MnRhCoGe (space group F4̄3m), uniaxially strained by -1% along [111] / DFT-PBEsol / volume per atom: 12.4 Å3/atom
KInF₃ (space group R3̄) / DFT-r2SCAN / K0: 35 GPa
TaSn₂PtS₈ (space group P3m1), lattice parameters set to TaSn₂PtSe₈ values / r²SCAN+rVV10 / average nearest-neighbour interatomic distance: 2.541 Å / average distance from the S site to its 3 nearest neighbors: 2.541 Å
P (space group Pa3̄), at 1.5 GPa / DFT-r2SCAN (remark: doubtful) / DOS within ~0.4 eV of EF: 0.328 states/eV per atom
ZrCo₅ (space group P6/mmm) / MACE-MPA-0 (machine-learned potential) / ΔEf: -0.12 eV atom⁻¹
Pb₃HgTe₄ (space group P1̄), P1̄ site ordering / DFT-r2SCAN / ΔEf: -0.38 eV atom⁻¹
V₆CO₂ (space group P3̄1m) / DFT-r2SCAN / mass density: 6.083 g/cm3 / average nearest-neighbour interatomic distance: 1.977 Å / unit cell dimension a: 4.889 Å / c-axis lattice parameter: 4.610 Å / average distance from the V site to its 3 nearest neighbors: 2.000 Å
MnCr₂O₈ (space group P3̄), parallel (FM) spin order / rev-vdW-DF2 / magnetic moment: 0.27 μB/atom
Cs4RbCuSb2 (space group R-3m), -1% uniaxial strain along [1-100] / PET-MAD-S 1.6 (machine-learned potential) / strain energy Es: -0.107 meV/atom / uniaxial stress (tension positive): 0.020 GPa
Ni2GeO4 (space group Fd-3m), -3% uniaxial strain along [110] / DFT-HSE06 / volume per atom: 9.8 Å3/atom
WOCl3 (space group C2/m) / r²SCAN+rVV10 / volume per atom: 21.6 Å3/atom
MnPd₂PtNi₄ (space group P4/mmm) / DFT-PBEsol (remark: without LO-TO splitting) / maximum zone-center phonon frequency (no LO-TO splitting): 263 cm⁻¹